Simulation summary

Compound, Symmetry, System, Functional, Remark, Result
tetragonal Ni3Ag3Sn2, P4mm, -, MACE-MPA-0 (machine-learned potential), -, elastic constant C44 29.84 GPa; Voigt-Reuss-Hill Poisson ratio ν_VRH 0.354; longitudinal acoustic velocity (polycrystalline average) 3.653 km s⁻¹; S-wave velocity of the polycrystalline material 1.735 km s⁻¹; Debye temperature derived from elastic moduli 229.8 K
monoclinic Ni4Hg3Sn3, P2/m, -0.75% (001) biaxial strain, DFT-PBE, -, electronic DOS in a window of about ±0.2 eV centered on the Fermi energy 0.499 states/eV per atom; strain-induced change in total energy 0.883 meV/atom; mean biaxial stress (tension positive) -0.934 GPa
stishovite (SiO2), -, -, non-SCC DFTB (tight binding), -, relative total energy (Cm phase taken as zero) 163.4 meV/atom
orthorhombic Ba2SnTiO6, Amm2, uniaxial strain ε = +1% along [001], HSE06+D3(BJ), -, computed E_g 3.90 eV
trigonal Mn2STe, P3m1, -, DFT-PBE, not the ground state, total magnetic moment per atom 2.45 μB/atom
Hg4Cr2As3I3, Pm, "+1.5% biaxial strain in the (100) plane, other dimensions held", PET-OMat-S (machine-learned potential), -, strain-induced change in total energy 2.062 meV/atom; mean biaxial stress (tension positive) 0.632 GPa
trigonal Hf3S4Se2, P-3m1, +0.5% (0001) biaxial strain, SevenNet-0+D3(BJ) (machine-learned potential), -, atomic volume 22.4 Å^3/atom
monoclinic CsLuC2O6, C2/c, under 10 GPa pressure, DFT-PBEsol, doubtful, hole effective mass (harmonic mean over directions) 3.011 m_0